| Formula | Space group | Case | Functional | Result |
|---|---|---|---|---|
| tetragonal strontium magnesium tungstate | - | (001) surface, Sr2O2 termination above MgWO4, from the bulk band edges | HSE | IP 5.44 eV |
| cubic Y2O3 | Ia-3 | interstitial C | HSE | charge-state transition level (4+/2+) referenced to the VBM 2.43 eV; charge-state transition level (4+/2+) under the CBM 3.22 eV; charge-state transition level (2+/+) referenced to the VBM 3.18 eV; charge-state transition level (2+/+) under the CBM 2.47 eV; charge-state transition level (+/0) referenced to the VBM 3.70 eV; charge-state transition level (+/0) under the CBM 1.96 eV |